Calculated properties

Crystal; Symmetry; System; Method; Remark; Result
2H-phase MoSe₂ (P63/mmc) with 2.08% I-for-Se substitution (dopant concentration 6.7×10²⁰ cm⁻³); -; layered bulk, neutral dopants in a periodic supercell, undoped r2SCAN+rVV10 lattice parameters, without SOC; LAK on r2SCAN+rVV10 geometries; "not checked against measurements; its carriers are neither clearly free nor bound"; "energy of the conduction valley at 0.25 of the way from K to H relative to the band edge (undoped host) 0.172 eV; depth of the valence valley at K below the valence band edge (undoped host) 0.315 eV; change on doping in the depth of the valence valley at K below the valence band edge -0.015 eV"
amorphous ternary oxide containing indium and gallium in a mole ratio of 1 to 2; -; "O atom (of a hydroxyl; neighbours Ga at 1.90 Å (which has 4 O), Ga at 1.95 Å (5 O); H at 1.002 Å; 1.0 Å from the defect) at interstitial H (charge +1; as a hydroxyl; nearest metals Ga at 2.2 Å, Ga at 2.4 Å, Ga at 2.5 Å, In at 2.9 Å and Ga at 3.3 Å), 1 eV line broadening, absolute energy scale set by the measured peak of ZnO"; r2SCAN with a full core hole; "not checked against measurements; a learned potential made the glass"; "peak cross-section of the O K-edge absorption (1st of 2 peaks) 1.20 Mb; peak cross-section of the O K-edge absorption (2nd of 2 peaks) 1.08 Mb"
Ge(100)-2×1 with both atoms of every dimer capped by a single H; -; reaction Ge-H* + SiH2Cl2 → Ge-Cl* + SiH3Cl (ligand's swap with surface hydrogen), 1.28 nm² simulation cell; transition-state theory on ωB97M-V//r2SCAN+rVV10; not checked against measurements; "log10 of the rate of crossing the barrier in s⁻¹ (from the gas at 1 Torr, per free site, 100 °C) -14.7; log10 of the rate of crossing the barrier in s⁻¹ (from the gas at 1 Torr, per free site, 200 °C) -11.3; log10 of the rate of crossing the barrier in s⁻¹ (from the gas at 1 Torr, per free site, 300 °C) -9.0; log10 of the rate of crossing the barrier in s⁻¹ (from the gas at 1 Torr, per free site, 400 °C) -7.3; log10 of the rate constant of crossing the barrier in s⁻¹ (from the adsorbed state, 100 °C) -7.9; log10 of the rate constant of crossing the barrier in s⁻¹ (from the adsorbed state, 200 °C) -3.6"
the reaction 5 MoI4(g) + 3 SiHCl3(g) + 3 H2(g) → Mo5Si3(s) + 10 I2(g) + 9 HCl(g); -; -; optB88-vdW//rev-vdW-DF2; this method missed its lab check, putting depositions too far uphill; "electronic reaction energy 10.40 eV; reaction free energy with each gas at 1 bar (200 °C) 5.96 eV; reaction free energy with each gas at 1 bar (300 °C) 5.08 eV; reaction free energy with each gas at 1 bar (400 °C) 4.21 eV"
monoclinic HfO₂; -; Hf-site Tc, charge +3, atom: Hf with 7 O at 2.03 to 2.32 Å, 4.0 Å from the defect; r2SCAN; -; "Bader charge of Hf (ground state) 2.66 e; change in the Bader charge of Hf (from the perfect crystal) 0.01 e"
N vacancy near the interface of SiO2 on Si3N4 (model 2); -; 2.2 Å from interface 2 in a-Si₃N₄, coordinated by 3 Si; HSE06; "one site in one model; one charge is only metastable; the glass itself may hold the carrier; this method missed its lab check; includes rebonding"; "vertical level above valence band of amorphous Si3N4 (charge -2 to -1) 3.10 eV; relaxation energy after the vertical transition (charge -2 to -1) 1.43 eV; mass-weighted displacement ΔQ between the charge states (-1/-2) 13.1 amu^½ Å"
β-Si3N4(0001) with 6.0 NH2 and 6.0 NH per nm²; -; "Hf atom (in Cl3H5HfN3Ti; bonded to 3 N, and to 3 N of the surface) of the adsorbed product of the step Hf-N-H* + TiCl4 → Hf-N-TiCl3* + HCl (earlier: HfCl4 binds at N-H and loses Cl as HCl, then NH3 replaces the grafted group's Cl with NH2, releasing HCl (three times)), coverage 0.67 per nm²"; r2SCAN ΔSCF on r2SCAN+rVV10 geometries; "not checked against measurements; the product may have lower forms; less sure for a transition metal in a compound"; "core-level Hf 4f7/2 binding-energy shift (relative to Hf bonded to 4 Cl in gaseous HfCl4) -4.70 eV; initial-state part of the Hf 4f7/2 shift (relative to Hf bonded to 4 Cl in gaseous HfCl4) -3.46 eV; final-state (screening) part of the Hf 4f7/2 shift (relative to Hf bonded to 4 Cl in gaseous HfCl4) -1.24 eV"
dissociation of adsorbed MoI₄ into adsorbed MoI₃ and I on H-precovered Mo(110) (10.7 H atoms per nm²); -; periodic surface cell of 1.12 square nanometres; RPBE//rev-vdW-DF2; "the barrier may be too high, as the path starts above the reactants' lowest state; any barrier to entering the layer is left out"; energy of the transition state relative to the gas-phase reactant -2.54 eV
ZrHfO₄; Pc, no. 7; complex of Hf-site Sr and O-site N, polar orthorhombic phase, Hf and Zr in alternate (001) planes, charge +1, at a 3-fold site of O, C1 symmetry, local vibrational mode: the only one; HSE06 at r2SCAN's lattice; its lab check passed, but had no case like this; harmonic wavenumber 972 cm-1
1 ML H(fcc)/Ru(0001); -; "C atom (in a molecule with no bond to the surface; bonded to H, 2 C and Ru; one of 8 alike) of intact adsorbed Ru(EtCp)2, at a coverage of 0.99/nm²"; r2SCAN on r2SCAN+rVV10 geometries; -; "Bader charge of C (ground state) -0.10 e; range of the initial-state C 1s shifts over the like atoms (highest less lowest) 0.16 eV"
amorphous In-Ga-Zn oxide (In:Ga:Zn = 1:1:4); -; "O atom (bonded to 4 Zn; 3.91 Å from the defect) at interstitial H (charge -1; as a hydroxyl; nearest metals Ga at 2.5 Å, Zn at 2.6 Å, Zn at 2.6 Å, Zn at 2.9 Å and Ga at 2.9 Å)"; r2SCAN; "such values missed their lab check; a learned potential made the glass; it may ionize in a larger cell; metals trap two of the electrons, and in HSE06 such forms are almost never as stable as charge +1"; "quadrupole coupling C_Q of ¹⁷O -2.61 MHz; field-gradient asymmetry η 0.43"
amorphous ternary oxide containing indium and zinc in a mole ratio of 5 to 1; -; "O atom (bonded to 3 In; 3.00 Å from the defect) at an O vacancy holding one H (charge -1; as H on metal; the missing O was bonded to 3 In; nearest metals In at 1.8 Å, In at 2.1 Å, In at 2.4 Å, In at 3.4 Å and In at 3.6 Å)"; HSE06 on r2SCAN geometries; "such values missed their lab check; a learned potential made the glass; it may ionize in a larger cell; metals trap two of the electrons, and in HSE06 such forms are almost never as stable as charge +1"; quadrupole coupling C_Q of ¹⁷O 5.14 MHz
pristine InP(110) surface; -; reaction H2S → SH* + H* (dissociative adsorption), 1.47 nm² simulation cell; HSE06-D3(BJ)//r2SCAN+rVV10; not checked against measurements; "adsorption energy before reaction (negative if bound) -0.97 eV; reaction energy (from the separated reactants to the product) -1.25 eV"
wurtzite-type Al₀.₆₇Sc₀.₃₃N(0001) capacitor with Ti-terminated TiN(111) electrodes at zero bias; -; 8 cation planes thick, ordered alloy with zigzag chains of the rarer cation, rock-salt TiN strained to fit the film, single domain, with Al in place of the metal of the electrode's first plane at its top interface, polarized away from the top interface; LDA on r2SCAN+rVV10 geometries; "not checked against measurements; the electrode is strained by up to 5.6%; an interface reacted"; out-of-plane electric field in the film (negative if it opposes the polarization) 6.0 MV/cm
bare Rh(111); -; "band of the antisymmetric deformation of CH3 bonded to C (mixed with the scissor of CH2 bonded to C and Rh; the lower in wavenumber of 2 such; one mode per cell) at the reacting site after the step ZnEt2 → ZnEt* + Et*, 1.0 nm² cell"; r2SCAN+rVV10; "not checked against measurements; the product may have lower forms"; infrared intensity (per cell, field normal to the surface) 0.8 km/mol
amorphous mixed oxide of indium, gallium and zinc in the atomic proportions 5:1:6; -; "In atom (neighbours O at 2.09, 2.11, 2.25 and 2.26 Å; H at 1.82 Å; nearest metal Zn at 2.86 Å; 1.82 Å from the defect) at an O vacancy with one H 2.4 Å away (charge -1; as H on metal; the missing O was bonded to 1 In and 2 Zn; the metals nearest to the vacant site are Zn at 1.5 Å, Zn at 1.6 Å, In at 2.4 Å, Zn at 2.8 Å and Zn at 2.9 Å)"; r2SCAN ΔSCF; "not checked against measurements; a learned potential made the glass; it may ionize in a larger cell; metals trap two of the electrons, and in HSE06 such forms are almost never as stable as charge +1; without the cell's charged background, about 0.2 eV higher per unit of positive charge"; core-level In 3d binding-energy shift (relative to its element's mean in the defect-free film) 0.07 eV
a single H adatom on monolayer 1T-ZrS2; -; -; rev-vdW-DF2; the same calculation in r2SCAN+rVV10 missed its lab check on barriers; hopping diffusion barrier in the easiest direction 0.565 eV
tetragonal Al₃Nb; I4/mmm, no. 139; D0₂₂, uniaxial tension along [001], other stresses relaxed; r2SCAN; past the first instability in r2SCAN; "strain energy (at 17.5% tensile strain) 311.1 meV/atom; strain energy (at 20% tensile strain) 385.8 meV/atom; strain energy (at 22.5% tensile strain) 462.7 meV/atom; strain energy (at 25% tensile strain) 540.5 meV/atom; strain energy (at 27.5% tensile strain) 618.1 meV/atom; strain energy (at 30% tensile strain) 694.4 meV/atom"
clean GaN(101̄0) slab; -; band of the torsion of CH3 bonded to N (one mode per cell) at the reacting site after the step Hf(NMe2)4 → Hf(NMe2)3* + NMe2*, slab model with a cell area of 1.0 nm²; PBEsol; the product may have lower forms; harmonic wavenumber 367 cm-1
BN; F-43m; Cr on B's site, charge 0, spin 3/2, about C2v symmetry, nucleus: B with 4 N at 1.49 to 1.58 Å, 2.64 Å from the atom with the most spin, mean of 2 alike; HSE06; -; "quadrupole coupling eQVzz/h of ¹¹B 0.34 MHz; field-gradient asymmetry η 0.86; net spin on the atom (in its Voronoi cell) 0.016 electrons; net s spin on the atom (in its PAW sphere) 0.001 electrons; net p spin on the atom (in its PAW sphere) 0.002 electrons"
third intermediate in the aqueous oxidation of the Ge-Si bond of Ge(SiH3)F2-SiH3 (a cluster model of SiGe) by HO2⁻; -; "3 further explicit waters, etchant at 1 mol/L, multistep oxidation; at this point: with the bond broken and nothing in its place"; ωB97M-V/SMD//B3LYP-D4; -; "intrinsic atomic orbital charge on the central Ge 0.52 e; intrinsic atomic orbital charge on the leaving Si 1.02 e"
hydroxylated α-Al₂O₃ (0001) with a bridging OH density of 15.3 nm⁻²; -; "reaction O-H* + O-Si(OH)3* → (O)2Si(OH)2* + H2O (condensation; following O-H* + SiCl4 → O-SiCl3* + HCl and then O-SiCl3* + H2O → O-SiCl2(OH)* + HCl and then O-SiCl2(OH)* + H2O → O-SiCl(OH)2* + HCl and then O-SiCl(OH)2* + H2O → O-Si(OH)3* + HCl; the grafted Si is bonded to one O of the surface), computational cell spanning 1.37 nm^2"; HSE06-D3(BJ)//r2SCAN+rVV10; not checked against measurements; "reaction energy (to the separated products) 1.25 eV; reaction energy (to the separated products, at the best site found) 0.95 eV; reaction energy (to the adsorbed products, before desorption) 0.63 eV; desorption energy of the gaseous product 0.62 eV"
amorphous phase of GeS₂; -; one NH3 molecule; rev-vdW-DF2 on r2SCAN+rVV10 geometries; "not checked against measurements; a learned potential made the glass"; solution energy at the lowest site (from the free gas, negative if bound, median over 5 cells) -1.07 eV
tetragonal TaP; I4₁md, no. 109; free-standing [100] nanowire (d = 2.05 nm), 70 atoms per unit cell, composition Ta₃₅P₃₅; RPBE on rescaled r2SCAN geometries; partly reconstructed from the ideal cut; density of states at the Fermi level 0.455 states/(eV atom)
4H-SiC; P63mc; B on C's site next to interstitial H, on the quasi-cubic site of C, net spin 1 μB at charge -1 and 0 μB at charge -2; HISS; "one charge is never the lowest (negative U); the pair isn't bound at some charges; such values missed their lab check"; "vertical photoionization energy (electron release from charge -2) 2.20 eV; vertical emission energy if radiative (hole capture at charge -2) 1.48 eV"
α-quartz SiO₂; P3₂21, no. 154; complex of Si-site Hf and O-site F, global-minimum configuration found for each charge state; DD-r2SCAN; not checked against measurements; "relaxation volume (charge -1, Fermi level at the valence band top) 32.1 Å³; relaxation volume (charge -1, Fermi level at the conduction band bottom) 11.4 Å³; slope of the formation energy with tensile biaxial strain in the (001) plane (charge -1, Fermi level at the valence band top) -142 meV/%; slope of the formation energy with tensile strain under uniaxial stress along [100] (charge -1, Fermi level at the valence band top, minimum over orientations) -119 meV/%; slope of the formation energy with tensile strain under uniaxial stress along [100] (charge -1, Fermi level at the valence band top, maximum over orientations) -1 meV/%"
forward step dmap* + HCOOH* → Hdmap* + HCOO* on nickel(111); -; Hdmap: 1-dimethylamino-2-propanol, dmap: 1-dimethylamino-2-propoxide; r2SCAN+rVV10//rev-vdW-DF2; not checked against measurements; reaction energy (each species adsorbed separately) 0.24 eV
alpha-SnO; P4/nmm; F on O's site next to interstitial H, charge +2, atom: O with 1 H at 0.99 Å, 3 Sn at 2.26 to 2.39 Å and 1 F at 2.51 Å, 1.0 Å from the defect; r2SCAN ΔSCF; such values missed their lab check; "core-level O 1s binding-energy shift (relative to the perfect crystal) 1.80 eV; initial-state part of the O 1s shift (relative to the perfect crystal) 1.22 eV; final-state (screening) part of the O 1s shift (relative to the perfect crystal) 0.58 eV"
SiO₂ on the (0001) and (000-1) surfaces of 4H-SiC; -; "C atom (bonded to 1 B at 1.66 Å and 3 Si at 1.88 to 1.98 Å; bonded to the added B; 1.3 Å into the 4H-SiC from the interface at the Si face (0001) of 4H-SiC) at a Si dangling bond (backed by three C) with B in place of the Si (charge 0; 1.2 Å into the 4H-SiC from the interface at the Si face (0001) of 4H-SiC) in a stack"; r2SCAN ΔSCF on HSE06 geometries; "atoms' shifts narrowly missed their lab check; one small model of the interface"; core-level C 1s binding-energy shift (relative to the mean line inside the 4H-SiC without the defect) 0.41 eV
ZrO₂:Ba,Mo (3.12 and 3.12 cat%, respectively) in the monoclinic P21/c phase; -; σ = 0, single SQS configuration, Zr₃₀BaMoO₆₄; r2SCAN+rVV10; -; "mean Bader charge of Ba 1.53 e; mean Bader charge of Zr 2.68 e; mean Bader charge of Mo 2.84 e; mean Bader charge of O -1.32 e"
nitrogen on the oxygen site near the interface of a-Al₂O₃ on a-InGa₃Zn₂O₈; -; a-InGa₃Zn₂O₈ side, 2.5 Å from interface 1, local coordination 2 Ga + 2 Zn; HSE06; "one site in one model; a metastable level; this method missed its lab check"; "transition level above valence band of amorphous InGa3Zn2O8 (0/-1) 1.65 eV; transition level below conduction band of amorphous InGa3Zn2O8 (0/-1) 1.21 eV; transition level above valence band of amorphous Al2O3 (0/-1) 1.40 eV; transition level below conduction band of amorphous Al2O3 (0/-1) 4.03 eV"
InGaZnO₄ (amorphous); -; "Ga atom (bonded to 5 O; 3.45 Å from the defect) at an O vacancy with one H 4.1 Å away (charge -1; as H on metal; the missing O was bonded to 2 Ga and 1 Zn; the metals nearest to the vacant site are In at 2.0 Å, In at 2.1 Å, In at 2.4 Å, Ga at 2.8 Å and Ga at 3.5 Å)"; LAK on r2SCAN geometries; "such values missed their lab check; a learned potential made the glass; it may ionize in a larger cell; metals trap two of the electrons, and in HSE06 such forms are almost never as stable as charge +1"; quadrupole coupling C_Q of ⁷¹Ga -13.4 MHz